DFT results

## Ba2SrTi3O9 in Amm2, no. 38
r2SCAN meta-GGA results
mean electron effective mass: 0.73 m_e

## chalcopyrite copper aluminium disulphide, uniaxially strained by +2% along [001]
DFT-LDA results
energy relative to the unstrained cell: 1.418 meV/atom
uniaxial stress, positive in tension: 1.309 GPa

## tetragonal PbTiO3 in P4mm, +1.2% uniaxial strain along [100]
PET-OMat-S (machine-learned potential) results
energy relative to the unstrained cell: 0.727 meV/atom
uniaxial stress, positive in tension: 1.463 GPa

## Ag2MgGeS4 in Ama2, no. 40
MACE-MPA-0+D3(BJ) (machine-learned potential) results
volume: 22.0 Å³/atom

## Pb3ZrTi2O9 in Cmmm, at 6 GPa
r2SCAN meta-GGA results
volume: 12.6 Å³/atom

## ordered KTa0.5Nb0.5S3 in Fm-3m, no. 225
GGA-PBE results
density: 3.918 g/cm³
mean distance to the nearest neighbour: 2.633 Å
lattice constant a: 9.736 Å
shortest distance from Nb to another atom: 2.438 Å

## ordered SbBrCl0.5I1.5, ultrathin sheet
PBEsol+D3 results
formation energy: -0.80 eV/atom

## ordered PtGe0.5Si0.5 in Pmc21, no. 26
revTPSS results
density of states within about 0.2 eV of the Fermi level: 0.226 states/eV per atom

## KMoAl2F6 in Fm-3m, no. 225, lattice parameters set to KMoTl2F6 values
HSE06@PBE results
largest spin moment on one atom: 2.436 μB

## CrW3C2N2 in Fmm2, no. 42, under biaxial strain of +1.2% in the (001) plane
GGA-PBEsol results
density of states within about 0.2 eV of the Fermi level: 0.391 states/eV per atom
energy relative to the unstrained cell: 7.814 meV/atom
mean in-plane stress, positive in tension: 10.59 GPa

## Hf3TaC4 in R-3m
PET-OMat-S (machine-learned potential) results
remark: without LO-TO splitting
highest zone-center phonon frequency: 696 cm-1

## W2TeReO12 in Pmmm, no. 47
GGA-PBEsol results
calculated band gap: 0.00 eV

## ordered InP0.4As0.6 in Imm2, no. 44, under biaxial strain of +2% in the (010) plane
GGA-PBE results
lowest optical phonon at the zone centre (negative if imaginary): 44.59 cm⁻¹

## Pd2NiCd in Pmm2, no. 25, FM
TPSS results
remark: doubtful
density of states within about 0.4 eV of the Fermi level: 0.897 states/eV per atom
spin polarisation near the Fermi level: -25.35 %

## V5C2N3 in R-3m, on the lattice of Nb5C2N3
GGA-PBE results
mean distance to the nearest neighbour: 2.171 Å
mean distance from the V site to its 6 nearest neighbours: 2.225 Å

## Ta3VO10 in Pm, at 10 GPa
GLLB-SC results
calculated band gap: 2.97 eV